Compound	Space group	Method	Result
IrPt2	I4/mmm	r2SCAN meta-GGA	unscreened free-carrier plasma energy ħω_p 7.90 eV; minimum Drude plasma frequency over polarization directions 7.83 eV; localised surface plasmon Q factor (−ε1/ε2) for 633 nm light 0.97; total solar absorptance of an opaque surface 19 %; luminous transmittance of a 10 nm thick film 13 %; spectral width of the hyperbolic regime 0.00 eV
CPuRu3	Pm-3m	r2SCAN meta-GGA	unscreened free-carrier plasma energy ħω_p 4.31 eV; minimum Drude plasma frequency over polarization directions 4.14 eV; lowest bulk plasmon energy 12.84 eV; total solar absorptance of an opaque surface 45 %; luminous transmittance of a 10 nm thick film 19 %; mean imaginary part of the interband dielectric function from 800 to 2500 nm 32
Au3Ba2In4Mg	P-4m2	r2SCAN meta-GGA	unscreened free-carrier plasma energy ħω_p 4.56 eV; minimum Drude plasma frequency over polarization directions 3.89 eV; lowest bulk plasmon energy 10.18 eV; localised surface plasmon Q factor (−ε1/ε2) for 633 nm light 0.53; total solar absorptance of an opaque surface 38 %; luminous transmittance of a 10 nm thick film 36 %
CrNbSi4	C2/m	r2SCAN meta-GGA	unscreened free-carrier plasma energy ħω_p 3.66 eV; minimum Drude plasma frequency over polarization directions 2.62 eV; lowest bulk plasmon energy 20.96 eV; total solar absorptance of an opaque surface 52 %; luminous transmittance of a 10 nm thick film 19 %; spectral width of the hyperbolic regime 0.00 eV
Sc3Ni4P4	Immm	r2SCAN meta-GGA	unscreened free-carrier plasma energy ħω_p 2.65 eV; minimum Drude plasma frequency over polarization directions 1.86 eV; lowest bulk plasmon energy 19.74 eV; total solar absorptance of an opaque surface 50 %; luminous transmittance of a 10 nm thick film 24 %; spectral width of the hyperbolic regime 0.00 eV
AsRh5Zr	P4/mmm	r2SCAN meta-GGA	unscreened free-carrier plasma energy ħω_p 4.71 eV; minimum Drude plasma frequency over polarization directions 4.51 eV; lowest bulk plasmon energy 21.48 eV; total solar absorptance of an opaque surface 40 %; luminous transmittance of a 10 nm thick film 18 %; spectral width of the hyperbolic regime 0.00 eV
Pd8SeZn2	Immm	r2SCAN meta-GGA	unscreened free-carrier plasma energy ħω_p 3.79 eV; minimum Drude plasma frequency over polarization directions 3.56 eV; localised surface plasmon Q factor (−ε1/ε2) for 633 nm light 0.19; total solar absorptance of an opaque surface 39 %; luminous transmittance of a 10 nm thick film 24 %; spectral width of the hyperbolic regime 0.00 eV
TiNiPd3	C2/m	r2SCAN meta-GGA	unscreened free-carrier plasma energy ħω_p 3.43 eV; minimum Drude plasma frequency over polarization directions 3.01 eV; lowest bulk plasmon energy 8.84 eV; total solar absorptance of an opaque surface 37 %; luminous transmittance of a 10 nm thick film 12 %; spectral width of the hyperbolic regime 0.00 eV